Computed values

fluorine adatom on rhodium (110) / r2SCAN+rVV10 (remark: not checked against measurements; the slab's magnetism may be an artefact) / adsorption energy from the free atom (negative if bound): -3.959 eV
In-Zn-O in the amorphous phase (In:Zn at. ratio 2:1), O atom (neighbours In at 2.04 Å (which has 5 O), In at 2.16 Å (5 O), In at 2.17 Å (5 O)), defect-free, quenched sample 7, 1 eV broadening, energy scale calibrated to ZnO's measured peak / r2SCAN with a full core hole (remark: such values missed their lab check; a learned potential made the glass) / onset of the O K-edge absorption (where the cross-section reaches 0.25 Mb): 531.30 eV / centroid of the O K-edge absorption (over 528 to 548 eV): 538.16 eV / peak energy of the O K-edge absorption (1st of 3 peaks): 532.9 eV / peak energy of the O K-edge absorption (2nd of 3 peaks): 537.5 eV / peak energy of the O K-edge absorption (3rd of 3 peaks): 544.4 eV
Ga-Zn-O in the amorphous phase (Ga:Zn at. ratio 1:5), Ga atom (bonded to 4 O at 1.82 to 1.92 Å), defect-free, quenched sample 5 / HSE06 on r2SCAN geometries (remark: such values missed their lab check; a learned potential made the glass) / quadrupole coupling C_Q of ⁷¹Ga: -22.4 MHz
α-cristobalite SiO2(101) with 4.9 single silanols per nm², O atom (in C10H24N3O3W; bonded to 2 O) of the adsorbed product of the step O-W(NtBu)2(NMe2)* + O3 → O-W(NtBu)2(NMeCH2-OOOH)* (earlier: W(NtBu)2(NMe2)2 binds at O-H and loses NMe2 as HNMe2), coverage 0.61 per nm² / r2SCAN ΔSCF on r2SCAN+rVV10 geometries (remark: its lab check passed, but had no case like this; the product may have lower forms; less sure, as electrons probably drifted into a level that the hole pulls down) / core-level O 1s binding energy (from the vacuum level of the adsorbate-free surface, calibrated to one measured line): 540.80 eV / core-level O 1s binding-energy shift (relative to the substrate's own line): 2.82 eV / final-state (screening) part of the O 1s shift (relative to the substrate's own line): -0.56 eV